The removal of one surface atom as NH3(g) on initially bare GaN(10-10), after adsorbing 6.1 HBr per nm² (0.99 nm² cell) was studied in rev-vdW-DF2//r2SCAN+rVV10 (remark: not checked against measurements; an upper bound), where its lowest removal energy found among the sites, with any ligands supplied by the surface equals 3.54 eV.
The removal of one surface atom as SiH4(g) on H-terminated 4H-SiC(000$\bar{1}$) (one H per top C atom) after adsorption of 2.0 H per nm² (0.98 nm^2 surface supercell) was studied in HSE06//r2SCAN+rVV10 (remark: not checked against measurements; a rebuilt layer, which a real surface needn't reach; an upper bound; on the hexagonally stacked one of this polytype's two terraces), where its lowest removal energy found among the sites, with any ligands supplied by the surface equals 5.67 eV.
The removal of one surface atom as GeBr2(g) on Ge(110), with one H on each top Ge atom, after replacing 6.6 H per nm² by Br (1.36 nm² cell) was studied in HSE06//r2SCAN+rVV10 (remark: not checked against measurements; an upper bound), where its lowest removal energy found among the sites, with any ligands supplied by the surface equals 2.13 eV.
The removal of one surface atom as SrF2(g) on initially bare tetragonal SrTiO3(001), SrO-ended, after adsorbing 2.5 HF per nm² (1.21 nm² cell) was studied in rev-vdW-DF2//r2SCAN+rVV10 (remark: not checked against measurements; an upper bound), where its lowest removal energy found among the sites, with any ligands supplied by the surface equals 4.35 eV.
Within HSE06//r2SCAN+rVV10, the removal of one surface atom as SiHCl2(g) on H-terminated Si(110) (one H per top Si atom) with 3.2 HCl per nm² adsorbed (1.25 nm^2 surface supercell) (remark: not checked against measurements; a rebuilt layer, which a real surface needn't reach; an upper bound) is found to have a lowest removal energy found among the sites, with any ligands supplied by the surface of 2.88 eV.
Within r2SCAN+rVV10, the removal of one surface atom as CCl2(g) on initially bare diamond(100), with symmetric dimers (2×1), after adsorbing 4.0 HCl per nm² (1.01 nm^2 surface supercell) (remark: not checked against measurements; an upper bound; r2SCAN+rVV10's magnetism here may be an artefact) is found to have a lowest removal energy found among the sites, with any ligands supplied by the surface of 9.37 eV.